Calculated properties

compound	case	method	remark	result
amorphous oxide of Ga and Zn in the atomic ratio 5:1	Ga atom (bonded to 5 O at 1.88 to 1.99 Å), sample 6, generated by quenching, no defect introduced	r²SCAN	such values missed their lab check; a learned potential made the glass	quadrupole coupling C_Q of ⁷¹Ga 14.7 MHz; field-gradient asymmetry η 0.43
amorphous oxide of In and Ga in the atomic ratio 1:2	Ga atom (bonded to 4 O; 2.86 Å from the defect) at an O vacancy (charge +2; the missing O was bonded to 3 In and 1 Ga; nearest metals Ga at 2.3 Å, In at 2.3 Å, In at 2.4 Å, In at 2.7 Å and Ga at 2.9 Å)	HSE06 on r2SCAN geometries	such values missed their lab check; a learned potential made the glass	quadrupole coupling C_Q of ⁷¹Ga 22.2 MHz
amorphous oxide of Ga and Zn in the atomic ratio 2:1	Ga atom (bonded to 4 O at 1.80 to 1.93 Å) (the higher in coupling of 2 such), sample 5, generated by quenching, no defect introduced	HSE06 on r2SCAN geometries	such values missed their lab check; a learned potential made the glass	quadrupole coupling C_Q of ⁷¹Ga -12.8 MHz
amorphous In-Ga-Zn-O (In:Ga:Zn = 1:4:1)	Ga atom (bonded to 4 O at 1.83 to 1.89 Å) (the lower in coupling of 2 such), sample 3, generated by quenching, no defect introduced	HSE06 on r2SCAN geometries	such values missed their lab check; a learned potential made the glass	quadrupole coupling C_Q of ⁷¹Ga -19.2 MHz
amorphous In-Ga oxide (In:Ga = 1:5)	Ga atom (bonded to 4 O at 1.79 to 2.00 Å), defect-free, quenched sample 4	r²SCAN	such values missed their lab check; a learned potential made the glass	quadrupole coupling C_Q of ⁷¹Ga -26.7 MHz; field-gradient asymmetry η 0.73
amorphous form of Ga$_{2}$O$_{3}$	Ga atom (bonded to 5 O; 2.64 Å from the defect) (the higher in coupling of 2 such) at an O vacancy holding two H (charge +2; as one H on metal and a hydroxyl; the missing O was bonded to 3 Ga; nearest metals Ga at 1.7 Å, Ga at 2.1 Å, Ga at 2.9 Å, Ga at 3.3 Å and Ga at 3.4 Å)	r²SCAN	such values missed their lab check; a learned potential made the glass	quadrupole coupling C_Q of ⁷¹Ga -13.3 MHz; field-gradient asymmetry η 0.33